{"compound": "Y2PdAu3Al4", "space_group": "P-4m2", "method": "SOGGA11", "density of states within about 0.4 eV of the Fermi level [states/eV per atom]": 0.465}
{"compound": "RuRh4Al5", "space_group": "P4/mmm", "system": "(110) surface, 4.2 Å film", "method": "optB88-vdW", "density of states within about 0.2 eV of the Fermi level [states/eV per atom]": 0.720}
{"compound": "Co1 Fe1 Ge2 Sc1", "space_group": "I-4m2", "method": "BEEF-vdW", "density of states within about 0.4 eV of the Fermi level [states/eV per atom]": 0.742}
{"compound": "Al2 Ni1", "system": "(100) slab, thickness ≈ 13 Å, indexed as {111} in the underlying cubic cell, Ga substituted for the outermost Al", "method": "DFT (r2SCAN)", "remark": "doubtful", "density of states within about 0.2 eV of the Fermi level [states/eV per atom]": 0.521}
{"compound": "Bi3 In3 S8", "space_group": "R-3m", "system": "Pb dopant on an In site (Pb_{In}) (6-fold site), 1 out of 6", "method": "DFT (PBEsol)", "substitution energy [eV]": -0.20}
{"compound": "Ge7Si", "space_group": "Pm", "system": "Al substituting for Ge (site 7 of 7), 1 in 28", "method": "rev-vdW-DF2", "calculated gap between filled and empty levels [eV]": 0.000}
{"compound": "As1 Bi1 In2", "space_group": "I-42d", "system": "(110)-oriented surface, t_film = 6.9 Å", "method": "hybrid DFT (HSE06)", "calculated band gap [eV]": 0.63}
{"compound": "LiNb3O8 (lithium triniobate)", "space_group": "P1", "system": "neutral Nb vacancy (V_{Nb}) (site 3 of 3), supercell size: 36 atoms", "method": "DFT (LDA)", "net spin moment of the cell [μB]": 2.929, "largest spin moment on one atom [μB]": 0.952}
{"compound": "scandium orthoaluminate perovskite", "space_group": "Pnma", "system": "Ba dopant on a Sc site (Ba_{Sc}), 1 out of 8", "method": "r2SCAN+D3(BJ)-ATM", "remark": "doubtful: it includes the strain energy of another functional's geometry", "substitution energy [eV]": 6.89}
{"compound": "Al1 Ga1 In2 Te4", "space_group": "C2", "system": "(100)-oriented surface, t_film = 17.6 Å", "method": "DFT (r2SCAN)", "ionization energy [eV]": 5.09}
{"compound": "Bi3NbO7", "space_group": "C2221", "system": "neutral O vacancy (site 3 of 5), 44-atom cell", "method": "HISS", "calculated gap between filled and empty levels [eV]": 1.571}
{"compound": "In6Al2P5Sb3", "space_group": "Pm", "system": "neutral In vacancy (site 6 of 6), 32-atom cell, from the pure elements", "method": "AM05", "remark": "doubtful: it includes the strain energy of another functional's geometry", "defect formation energy [eV]": 3.52}
{"compound": "Cd1 Mg1 S2 Se1 Zn1", "space_group": "Cc", "method": "DFT (r2SCAN)", "energy of formation [eV/atom]": -1.10}
{"compound": "RbNa2H3", "space_group": "Immm", "method": "MACE-MPA-0 (machine-learned potential)", "bulk modulus [GPa]": 18}
{"compound": "UPt2Sn", "space_group": "P63/mmc", "method": "WC", "net moment [μB/atom]": 0.33}
{"compound": "Mo7 W5", "space_group": "C2/m", "system": "(100)-oriented surface, t_film = 20.0 Å", "method": "HSE12", "density of states within about 0.2 eV of the Fermi level [states/eV per atom]": 0.397}